Calculated properties

tetragonal Ag2GeLaSi (No. 107)
functional: HISS
mean density of states in a window of roughly ±0.2 eV centred on EF: 0.189 states/eV per atom

cubic Ga2NSc6 (No. 225), +0.5% biaxial strain in the (001) plane
functional: r2SCAN
mean density of states in a window of roughly ±0.2 eV centred on EF: 0.922 states/eV per atom
strain-induced change in total energy: 0.434 meV atom⁻¹
avg. in-plane stress (+ = tension): 0.715 GPa

orthorhombic AlLaZn (No. 44), +2% biaxial strain in the (001) plane
functional: PBEsol
mean density of states in a window of roughly ±0.2 eV centred on EF: 0.442 states/eV per atom
strain-induced change in total energy: 5.869 meV atom⁻¹
avg. in-plane stress (+ = tension): 2.165 GPa

tetragonal SiTa2 (No. 140), +1.2% uniaxial strain along [100]
functional: OFR2
mean density of states in a window of roughly ±0.2 eV centred on EF: 0.544 states/eV per atom
strain-induced change in total energy: 1.552 meV atom⁻¹
uniaxial stress (+ tensile, − compressive): 2.837 GPa